B2GP-PLYP-D3(BJ)//ωB97X-D3(BJ) run on gaseous InH3(OMe2), name: (dimethyl ether)trihydridoindium (remark: not checked against measurements; DFT may falsely share the charge between the ion's pieces) finished: adiabatic ionization energy (the cation is rearranged) = 8.48 eV
PBEsol on r²SCAN+rVV10 geometries run on unsupported (-101) nanosheet comprising 8 cationic layers of m-HfO2 (P21/c), added O coverage of 3 per 35 Å² on each face, bound as peroxide (remark: not checked against measurements) finished: surface energy (mean of both faces, relative to the crystal and free O2 at 0 K) = 2.00 J/m², energy relative to the bulk monoclinic (P21/c) phase and free O2 at 0 K = 541.7 meV per cation, energy change from the bare film (per O added as a peroxide, taking up O2, negative if favorable) = 0.365 eV, magnitude of the difference between its faces' vacuum levels = 0.00 eV
DD-r²SCAN run on diamond-cubic Ge (Fd-3m), Cu on Ge's site, in its lowest form at each charge (remark: the spin is unsure) finished: transition level above valence band (-1/-2) = 0.35 eV, pressure coefficient of the transition level's height above the valence band (-1/-2) = 15 meV/GPa, pressure coefficient of the transition level's depth below the conduction band (-1/-2) = 34 meV/GPa [measured: Ge (Fd-3m): defect level above the valence band = 0.32 eV (for Cu, substitutional acceptor, -/2-, Hall vs temperature)]
r²SCAN+rVV10 on rescaled rev-vdW-DF2 geometries run on Mo in place of one Si atom 3.0 Å below the Si-terminated NiSi2(111) surface, Mo relaxes off the site (remark: the same calculation in rev-vdW-DF2 missed its lab check on pure metals) finished: substitution energy (Mo taken from solid Mo, Si returned to solid Si) = 1.20 eV, segregation energy (from the like site 4.6 Å deep, negative if this site is favored) = 0.10 eV
DFT-r2SCAN run on low-density a-InGaZnO4 model with ρ = 4.75 g·cm⁻³, Ga atom (neighbours O at 1.84, 1.84, 1.84 and 1.88 Å; nearest metal In at 2.94 Å; 4.23 Å from the defect) at an O vacancy holding one H (charge 0; as H on metal; the missing O was bonded to 2 In and 1 Ga; nearest metals Ga at 1.8 Å, In at 2.2 Å, In at 2.4 Å, Ga at 3.3 Å and Zn at 3.3 Å) (remark: not checked against measurements; a learned potential made the glass; it may ionize in a larger cell; this method's Ga and In couplings were 30 to 70% too small in two measured radicals; the isotropic part lacks core polarization; this form is never the stable one in HSE06) finished: isotropic ⁶⁹Ga hyperfine coupling = 242 MHz, principal ⁶⁹Ga hyperfine value (smallest in size) = 236 MHz, principal ⁶⁹Ga hyperfine value (middle in size) = 237 MHz, principal ⁶⁹Ga hyperfine value (largest in size) = 254 MHz
r²SCAN + Boltzmann transport with a constant mean free path run on Ga9Rh2 (Pc), crystal structure from r2SCAN, cell edges b, a, c in order of increasing length (remark: this method missed its lab check; the bands' parts of the mean Hall coefficient nearly cancel, so unequal scattering could change even its sign) finished: apparent carrier density from the size of the mean Hall coefficient at 295 K = 8.78 ×10²² cm⁻³, Hall mobility at 295 K per nm of mean free path = 0.233 cm²/(V s)
HSE06 on r²SCAN geometries run on a-In–Ga–Zn–O with cation ratio In:Ga:Zn = 4:2:3, O atom (bonded to 2 In and 2 Zn; 3.68 Å from the defect) at interstitial H (charge -1; as a hydroxyl; nearest metals Zn at 2.3 Å, Ga at 2.5 Å, Zn at 2.6 Å, In at 2.8 Å and Zn at 2.9 Å) (remark: such values missed their lab check; a learned potential made the glass; it may ionize in a larger cell; metals trap two of the electrons, and in HSE06 such forms are almost never as stable as charge +1; includes a lasting rearrangement of the glass) finished: quadrupole coupling C_Q of ¹⁷O = -0.96 MHz
optB88-vdW//rev-vdW-DF2 run on SiFCH3 adsorbed on Si-terminated C49-TiSi2(021) (axes a < c < b) (remark: the same calculation in rev-vdW-DF2 missed its lab check) finished: formation energy (against CH4(g), SiH4(g), HF(g) and H2(g)) = -1.61 eV
LAK on r²SCAN geometries run on non-crystalline In-Zn oxide of metal composition In:Zn = 5:1, O atom (bonded to 1 In and 2 Zn at 1.86 to 2.04 Å), quenched sample no. 2, free of defects (remark: such values missed their lab check; a learned potential made the glass) finished: quadrupole coupling C_Q of ¹⁷O = 4.62 MHz
transition-state theory on RPBE//r²SCAN+rVV10 run on α-cristobalite SiO2(101) with single silanols (one OH per surface Si) at 4.9 per nm², reaction O-H* + SiH3(NSi2H6) → O-SiH3* + disilazane (first ligand exchange), surface cell area 1.63 nm² (remark: r2SCAN+rVV10 missed its lab check on barriers) finished: log10 of the rate of crossing the barrier in s⁻¹ (from the gas at 1 Torr, per free site, 100 °C) = -16.7, log10 of the rate of crossing the barrier in s⁻¹ (from the gas at 1 Torr, per free site, 200 °C) = -13.2, log10 of the rate of crossing the barrier in s⁻¹ (from the gas at 1 Torr, per free site, 300 °C) = -11.0, log10 of the rate of crossing the barrier in s⁻¹ (from the gas at 1 Torr, per free site, 400 °C) = -9.3
ωB97M-V//ωB97X-D3(BJ) run on the gas-phase dissociative ionization e⁻ + SnCl2(NHMe2) → SnCl2⁺ + HNMe2 + 2 e⁻ (remark: not checked against measurements) finished: thermochemical threshold energy at 0 K = 11.10 eV
DFT-HSE06 run on interstitial H near the interface of a-SiO2 on a-InGaZnO4 (interface model 2), site in a-SiO2 at 0.9 Å from interface no. 2, bound to 1 O in the +1 state and to 1 Zn in the -1 state (remark: one site in one model; this method missed its lab check) finished: isotropic H-1 hyperfine coupling of the atom with the most spin (charge state 0) = 1236.8 MHz
optB88-vdW//r²SCAN+rVV10 run on clean TiN(100) surface, reaction BuCHCH2 → C6H11* + H* (by C-H scission, on the surface's metal atoms; BuCHCH2 = 1-hexene), 1.16 nm² surface unit cell (remark: r2SCAN+rVV10 missed its lab check on barriers) finished: transition-state energy (relative to the separated reactants) = 0.52 eV
RPBE//rev-vdW-DF2 run on scission of surface-bound CCHCHCHCO into surface-bound CHCHCHC and CO on Rh(211) (remark: not checked against measurements) finished: reaction energy (each species adsorbed separately) = -0.84 eV
r²SCAN+rVV10 run on t-phase HfO2 (P42/nmc) with 6.25% La (cation-site basis) and 1.56% compensating O vacancies (O-site basis), -2% biaxial strain relative to the polar phase's (111) plane, lowest-energy orientation for this phase, one Hf30La2O63 SQS cell (remark: the tetragonal cell is distorted, and is tetragonal only on average) finished: density = 10.344 g/cm³, effective polar phonon frequency = 238 cm-1
ωB97M-V//r²SCAN+rVV10 run on fluorinated β-Ga2O3(010), with 11.6 F per nm², ligand transfer F* + BCl3 → Cl* + BFCl2, which hands Cl to a top Ga atom (originally bonded to 3 F and 2 O; already with 2 Cl in place of as many F), 1.37 nm² cell (remark: not checked against measurements; the surface is metastable, as it has a lower form) finished: adsorption energy before reaction (negative if bound) = -1.15 eV